Simulation summary

compound, case, functional, remark, result
the aqueous equilibrium [VO2(H2O)4]⁺ + C2H4O2 ⇌ [VO2(C2H4O2)(H2O)3]⁺ + H2O, "ligand, in any protonation state: acetate", ωB97M-V/SMD//B3LYP-D4 with no outer waters, "not checked against measurements, and ωB97M-V/SMD's mean absolute error on binding constants is 8.1 log units", logarithmic equilibrium constant log K at 25 °C -0.4; ΔrG⦵(25 °C) 2.2 kJ/mol
the aqueous equilibrium [SnCl2(OH)2(H2O)2] + Cl⁻ + H⁺ ⇌ [SnCl3(OH)(H2O)2] + H2O, -, PBE0-D3(BJ)/SMD//B3LYP-D4 with 12 explicit outer waters, "not checked against measurements, and ωB97M-V/SMD's mean absolute error on binding constants is 1.8 log units", logarithmic equilibrium constant log K at 25 °C 3.7
reaction of [Ta(O₂)(OH)₃(H₂O)₂] with H₂O₂ in water to give [Ta(O₂)₂(OH)(H₂O)₃] and H₂O, "ligand, in any protonation state: peroxide", DLPNO-CCSD(T)/CBS//B3LYP-D4 plus ωB97M-V/SMD solvation with no outer waters, "not checked against measurements, and ωB97M-V/SMD's mean absolute error on binding constants is 8.1 log units", logarithmic equilibrium constant log K at 25 °C 2.1
reaction of [WOF₂(OH)(H₂O)₂] with HF in water to give [WOF₃(H₂O)₂] and H₂O, -, ωB97M-V/SMD//B3LYP-D4 with 12 explicit outer waters, "not checked against measurements, and ωB97M-V/SMD's mean absolute error on binding constants is 1.8 log units", logarithmic equilibrium constant log K at 25 °C 2.7; ΔrG⦵(25 °C) -15.7 kJ/mol
the aqueous equilibrium [Ti(OH)4(H2O)2] + C2H5NO2 ⇌ [Ti(C2H4NO2)(OH)3(H2O)] + 2 H2O, "ligand, in any protonation state: glycinate", r2SCAN-D4/SMD//B3LYP-D4 with no outer waters, "not checked against measurements, and ωB97M-V/SMD's mean absolute error on binding constants is 8.1 log units", logarithmic equilibrium constant log K at 25 °C 7.6
the aqueous equilibrium [MoO2(OH)2(H2O)] + C3H4O4 ⇌ [MoO2(C3H3O4)(OH)(H2O)] + H2O, "ligand, in any protonation state: malonate", ωB97M-V/SMD//B3LYP-D4 with 12 explicit outer waters plus a DLPNO-CCSD(T) correction found without them, "not checked against measurements, and ωB97M-V/SMD's mean absolute error on binding constants is 1.8 log units", logarithmic equilibrium constant log K at 25 °C 4.4
reaction of [Zr(OH)₄(H₂O)₂] with NH₂OH in water to give [Zr(NH₂O)(OH)₃(H₂O)₂] and H₂O, "ligand, in any protonation state: hydroxylamine", r2SCAN-D4/SMD//B3LYP-D4 with no outer waters, "not checked against measurements, and ωB97M-V/SMD's mean absolute error on binding constants is 8.1 log units", logarithmic equilibrium constant log K at 25 °C 2.6
"formation of [MoOCl₂(OH)₂(H₂O)]⁻ from [MoOCl(OH)₃(H₂O)]⁻, Cl⁻ and H⁺ in aqueous solution with release of H₂O", -, ωB97M-V/SMD//B3LYP-D4 with 12 explicit outer waters, "not checked against measurements, and ωB97M-V/SMD's mean absolute error on binding constants is 1.8 log units", logarithmic equilibrium constant log K at 25 °C -0.7; ΔrG⦵(25 °C) 3.9 kJ/mol